formula  space group  theory  volume [Å^3/atom]
trigonal CdHgZnS$_{3}$  P3m1  LDA  22.3